DFT results

RPBE//rev-vdW-DF2 gives *BCl3 → *BCl2 + *Cl over Ir(111) (remark: not checked against measurements) a surface reaction energy ΔE, each adsorbate in its own cell of -0.44 eV.

PBE0-D3(BJ) gives the gas-phase reaction GeH3(NH2) → GeH2 + NH3 a transition-state imaginary wavenumber (magnitude) of 1557 cm⁻¹, a breaking Ge-H bond length in the transition state of 1.618 angstrom, a breaking Ge-N bond length in the transition state of 2.010 angstrom and a transition-state N-H bond length (bond being formed) of 1.467 angstrom.